DFT results

According to r2SCAN, an O atom (of a hydroxyl; neighbours Ga at 1.81 Å (which has 4 O), Ga at 1.90 Å (4 O); H at 1.016 Å; 1.02 Å from the defect) at interstitial H (charge -1; as a hydroxyl; nearest metals Ga at 2.4 Å, Ga at 2.6 Å, Ga at 2.6 Å, In at 2.7 Å and In at 3.4 Å) in amorphous In-Ga oxide (In:Ga = 1:1) (remark: such values missed their lab check; a learned potential made the glass; metals trap two of the electrons, and in HSE06 such forms are almost never as stable as charge +1) has a C_Q(¹⁷O) of 6.80 MHz and a ηQ of 0.39. According to LAK on r2SCAN geometries, an O atom (bonded to 1 In, 1 Ga and 2 Zn; 3.16 Å from the defect) at interstitial H (charge -1; as H on metal; nearest metals Ga at 1.6 Å, Zn at 1.8 Å, Ga at 3.1 Å, In at 3.2 Å and Ga at 3.3 Å) in amorphous In-Ga-Zn oxide (In:Ga:Zn = 1:3:2) (remark: such values missed their lab check; a learned potential made the glass; usually not the lowest form at this charge) has a C_Q(¹⁷O) of -2.07 MHz. According to LAK on r2SCAN geometries, an O atom (of a hydroxyl; neighbours Ga at 1.96 Å (which has 5 O), Ga at 1.97 Å (5 O); H at 0.974 Å; 0.97 Å from the defect) at interstitial H (charge -1; as a hydroxyl; nearest metals Ga at 2.4 Å, Ga at 2.5 Å, Ga at 2.5 Å, Ga at 2.7 Å and Ga at 2.9 Å) in amorphous Ga-Zn oxide (Ga:Zn = 5:1) (remark: such values missed their lab check; a learned potential made the glass; metals trap two of the electrons; includes a lasting rearrangement of the glass) has a C_Q(¹⁷O) of -6.64 MHz and a ηQ of 0.76. According to HSE06 on r2SCAN geometries, an O atom (bonded to 3 Ga at 1.83 to 2.30 Å) in non-crystalline In-Ga oxide of metal composition In:Ga = 1:5 (no defects, quench #6) (remark: such values missed their lab check; a learned potential made the glass) has a C_Q(¹⁷O) of 5.73 MHz. At the r2SCAN level, an O atom (neighbours Ga at 1.84 Å (which has 4 O), Ga at 1.86 Å (4 O), In at 2.14 Å (5 O); 2.4 Å from the defect) at interstitial H (charge -1; as H on metal; nearest metals Ga at 1.9 Å, In at 1.9 Å, Ga at 3.0 Å, Ga at 3.2 Å and Ga at 3.3 Å) in amorphous oxide with a metal composition of In:Ga:Zn = 2:3:1 (remark: such values missed their lab check; a learned potential made the glass; usually not the lowest form at this charge) shows a C_Q(¹⁷O) of 5.54 MHz and a ηQ of 0.40. According to r2SCAN, an O atom (bonded to 2 In and 1 Ga; 3.01 Å from the defect) at interstitial H (charge -1; as H on metal; nearest metals In at 1.9 Å, In at 1.9 Å, Ga at 2.6 Å, In at 3.2 Å and Ga at 3.3 Å) in non-crystalline In-Ga oxide of metal composition In:Ga = 2:1 (remark: such values missed their lab check; a learned potential made the glass; usually not the lowest form at this charge; includes a lasting rearrangement of the glass) has a C_Q(¹⁷O) of 5.31 MHz and a ηQ of 0.11. According to HSE06 on r2SCAN geometries, an O atom (bonded to 2 In and 3 Zn at 2.11 to 2.21 Å) in non-crystalline In-Zn oxide of metal composition In:Zn = 1:2 (no defects, quench #3) (remark: such values missed their lab check; a learned potential made the glass) has a C_Q(¹⁷O) of -1.74 MHz. At the LAK on r2SCAN geometries level, an O atom (bonded to 2 Ga and 1 Zn; 2.82 Å from the defect) at an O vacancy holding one H (charge -1; as H on metal; the missing O was bonded to 1 Ga and 2 Zn; nearest metals Ga at 1.7 Å, Zn at 2.0 Å, Zn at 2.3 Å, Zn at 2.8 Å and Ga at 3.6 Å) in amorphous Ga-Zn oxide (Ga:Zn = 1:1) (remark: such values missed their lab check; a learned potential made the glass; it may ionize in a larger cell; metals trap two of the electrons) shows a C_Q(¹⁷O) of 4.58 MHz. According to r2SCAN, an O atom (bonded to 2 In and 2 Ga; 2.89 Å from the defect) at an O vacancy (charge +2; the missing O was bonded to 1 In and 3 Ga; nearest metals Ga at 1.8 Å, Ga at 2.3 Å, In at 2.8 Å, Ga at 3.2 Å and Ga at 3.5 Å) in non-crystalline In-Ga oxide of metal composition In:Ga = 1:2 (remark: such values missed their lab check; a learned potential made the glass) has a C_Q(¹⁷O) of 3.19 MHz and a ηQ of 0.11. At the LAK on r2SCAN geometries level, an O atom (bonded to 3 Ga; 3.20 Å from the defect) at interstitial H (charge +1; as a hydroxyl; nearest metals Zn at 2.4 Å, Ga at 2.6 Å, In at 2.7 Å, Ga at 2.9 Å and Ga at 3.3 Å) in amorphous oxide with a metal composition of In:Ga:Zn = 1:4:1 (remark: such values missed their lab check; a learned potential made the glass) shows a C_Q(¹⁷O) of 3.90 MHz. At the HSE06 on r2SCAN geometries level, an O atom (bonded to 2 In and 1 Zn; to 2 In and 2 Zn without the defect; 2.85 Å from the defect) at interstitial H (charge -1; as H on metal; nearest metals Zn at 1.6 Å, In at 1.9 Å, Zn at 2.4 Å, Zn at 3.1 Å and Zn at 3.4 Å) in amorphous In-Zn oxide (In:Zn = 1:3) (remark: such values missed their lab check; a learned potential made the glass; usually not the lowest form at this charge) shows a C_Q(¹⁷O) of 3.27 MHz. At the LAK on r2SCAN geometries level, an O atom (of a hydroxyl; neighbours Ga at 2.24 Å (which has 6 O), In at 2.26 Å (5 O), In at 2.28 Å (6 O); H at 0.969 Å; 0.97 Å from the defect) at interstitial H (charge -1; as a hydroxyl; nearest metals Ga at 2.4 Å, In at 2.6 Å, In at 2.7 Å, In at 2.8 Å and In at 2.9 Å) in amorphous In-Ga oxide (In:Ga = 3:1) (remark: such values missed their lab check; a learned potential made the glass; metals trap two of the electrons, and in HSE06 such forms are almost never as stable as charge +1; includes a lasting rearrangement of the glass) shows a C_Q(¹⁷O) of -6.96 MHz and a ηQ of 0.28.